DFT results

Crystal	Space group	Case	Functional	Remark	net reaction energy per atom removed [eV]
MnCl₂ (10-14)	-	reaction Mn* + 2 Cl* + CH4(g) → Mn vacancy + MnCl(CH3)(g) + HCl(g) at a top Mn atom (originally bonded to 5 Cl), periodic surface cell, 1.58 nm² in area	r2SCAN+rVV10	this method missed its lab check on which materials etch	4.90
elemental Rh in bulk form	Fm-3m	etch reaction Rh(s) + 2 HCl(g) + 3 CO(g) → RhCl2(CO)3(g) + H2(g)	r2SCAN+rVV10	-	-1.19
HfF₄ (100)	-	reaction Hf* + 4 F* + C2H6(g) → Hf vacancy + HfF3(C2H5)(g) + HF(g) at a top Hf atom (originally bonded to 6 F), periodic surface cell, 1.52 nm² in area	ωB97M-V//r2SCAN+rVV10	r2SCAN+rVV10 missed its lab check on which materials etch	5.98
surface-fluorinated wurtzite ZnO(10-10), θ(F) = 11.9 nm⁻²	-	reaction Zn* + 2 F* + Hacnac(g) → Zn vacancy + ZnF(acnac)(g) + HF(g) (acnac = 4-iminopent-2-en-2-olate) at a top Zn atom (originally bonded to 4 F and 1 O), periodic surface cell, 1.34 nm² in area	RPBE//r2SCAN+rVV10	r2SCAN+rVV10 missed its lab check on which materials etch; the surface is metastable, as it has a lower form	1.09
bulk HfF4	C2/c	etch reaction HfF4(s) + 2 HI(g) → HfF2I2(g) + 2 HF(g)	rev-vdW-DF2//r2SCAN+rVV10	only r2SCAN+rVV10 has a lab check's verdict	2.70
five-coordinate site of α-AlF₃(01-12)	-	reaction Al* + 3 F* + 2 Al(CH3)3(g) → Al vacancy + 3 AlF(CH3)2(g) at a top Al atom (originally bonded to 5 F), periodic surface cell, 1.92 nm² in area	HSE06-D3(BJ)//r2SCAN+rVV10	r2SCAN+rVV10 missed its lab check on which materials etch	4.69
SrF₂ (111)	-	reaction Sr* + 2 F* + C2H6(g) → Sr vacancy + SrF(C2H5)(g) + HF(g) at a top Sr atom (originally bonded to 7 F), periodic surface cell, 1.29 nm² in area	RPBE//r2SCAN+rVV10	r2SCAN+rVV10 missed its lab check on which materials etch	7.91
YF₃ (010)	-	reaction Y* + 3 F* + 2 NH3(g) → Y vacancy + YF3(NH3)2(g) at a top Y atom (originally bonded to 8 F), periodic surface cell, 1.66 nm² in area	rev-vdW-DF2//r2SCAN+rVV10	not checked against measurements	3.32
InF₃ (01-12)	-	reaction In* + 3 F* + HNMe2(g) → In vacancy + InF2(NMe2)(g) + HF(g) at a top In atom (originally bonded to 6 F), periodic surface cell, 1.17 nm² in area	ωB97M-V//r2SCAN+rVV10	r2SCAN+rVV10 missed its lab check on which materials etch	5.26
fluorinated α-Al₂O₃(0001) with 10.2 F/nm²	-	reaction Al* + 3 F* + Ga(NMe2)3(g) → Al vacancy + AlF2(NMe2)(g) + GaF(NMe2)2(g) at a top Al atom (originally bonded to 3 F and 3 O), reconstructed surface, 1.37 nm² cell	HSE06-D3(BJ)//r2SCAN+rVV10	r2SCAN+rVV10 missed its lab check on which materials etch; the starting site has a lower form; the surface has many rebuilt forms, and lower ones may exist	4.68
fluorinated bixbyite Y₂O₃(111) with 3.1 F/nm²	-	reaction Y* + 3 F* + 3 HCl(g) → Y vacancy + YCl3(g) + 3 HF(g) at a top Y atom (originally bonded to 3 O and 3 F), periodic surface cell, 1.94 nm² in area	r2SCAN+rVV10	this method missed its lab check on which materials etch	8.86
LiF bulk phase	Fm-3m	etch reaction LiF(s) + NMe3(g) → LiF(NMe3)(g)	HSE06-D3(BJ)//r2SCAN+rVV10	only r2SCAN+rVV10 has a lab check's verdict	2.22
fluorinated bixbyite In₂O₃(111) with 3.4 F/nm²	-	reaction In* + 3 F* + HCl(g) → In vacancy + InF2Cl(g) + HF(g) at a top In atom (originally bonded to 3 O and 3 F), periodic surface cell, 1.78 nm² in area	rev-vdW-DF2//r2SCAN+rVV10	r2SCAN+rVV10 missed its lab check on which materials etch	4.92
amorphous GaF3	-	reaction Ga* + 3 F* + Hacac(g) → Ga vacancy + GaF2(acac)(g) + HF(g) at a top Ga atom (originally bonded to 5 F), 1.39 nm² cell	rev-vdW-DF2//r2SCAN+rVV10	r2SCAN+rVV10 missed its lab check on which materials etch; one site of one small amorphous model	1.54
MgCl₂ bulk phase	R-3m	etch reaction MgCl2(s) + 2 H2(g) → MgH2(g) + 2 HCl(g)	r2SCAN+rVV10	-	6.61
β-ZrF₄(100) with one ZrF₄ adunit	-	reaction Zr* + 4 F* + pyridine(g) → ZrF4(py)(g) (py = pyridine) at the added Zr atom (originally bonded to 6 F), periodic surface cell, 1.54 nm² in area	RPBE//r2SCAN+rVV10	not checked against measurements	-0.85
fluorinated β-Ga₂O₃(010) with 11.6×10¹⁴ F/cm²	-	reaction Ga* + 3 F* + 2 Htfac(g) → Ga vacancy + GaF(tfac)2(g) + 2 HF(g) (tfac = trifluoroacetylacetonate) at a top Ga atom (originally bonded to 3 F and 2 O), periodic surface cell, 1.37 nm² in area	ωB97M-V//r2SCAN+rVV10	r2SCAN+rVV10 missed its lab check on which materials etch; the surface is metastable, as it has a lower form	3.76
LaF₃ (0001)	-	reaction La* + 3 F* + Al(CH3)3(g) → La vacancy + LaF2(CH3)(g) + AlF(CH3)2(g) at a top La atom (originally bonded to 9 F), periodic surface cell, 1.33 nm² in area	RPBE//r2SCAN+rVV10	r2SCAN+rVV10 missed its lab check on which materials etch	3.78
ScF₃ bulk phase	Pm-3m	etch reaction ScF3(s) + 2 pyridine(g) → ScF3(py)2(g) (py = pyridine)	rev-vdW-DF2//r2SCAN+rVV10	only r2SCAN+rVV10 has a lab check's verdict	0.77
chlorinated m-HfO₂(-111), Cl areal density 9.2 × 10¹⁴ cm⁻²	-	reaction Hf* + 4 Cl* + 3 CH4(g) → Hf vacancy + HfCl(CH3)3(g) + 3 HCl(g) at a top Hf atom (originally bonded to 4 O and 3 Cl), periodic surface cell, 1.31 nm² in area	r2SCAN+rVV10	this method missed its lab check on which materials etch; includes the strain of a crowded layer; may include a rearrangement of the surface	8.17
CuCl₂ (001)	-	reaction Cu* + 2 Cl* + 2 NMe3(g) → Cu vacancy + CuCl2(NMe3)2(g) at a top Cu atom (originally bonded to 4 Cl), periodic surface cell, 1.67 nm² in area	r2SCAN+rVV10	not checked against measurements; a lower magnetic state may exist	1.08
Ru(0001) slab with an adatom	-	reaction Ru* + 4 CO(g) → Ru(CO)4(g) at the added Ru atom (originally bonded to 3 Ru), periodic surface cell, 1.57 nm² in area	r2SCAN+rVV10	not checked against measurements	-3.78